compound & space group & method & result \\
\hline
Rb₃SiS₃ & C2/m & r²SCAN+rVV10 & electron mass (along b) 0.41 m_e; electron mass (at 8° from [10−1]) 0.47 m_e; electron mass (at 13° from [101]) 4.0 m_e \\
PuY₃K₃S₈ & R3̄m & r²SCAN+rVV10 & calculated band gap 0.85 eV \\